DFT results

crystal, system, functional, remark, ⁷¹Ga quadrupolar coupling constant C_Q [MHz]
amorphous InGaZnO4 cooled from the melt at 3 K/ps, "Ga atom (bonded to 5 O at 1.84 to 2.12 Å), pristine structure from quench run 1", HSE06 on r²SCAN geometries, such values missed their lab check; a learned potential made the glass, -13.5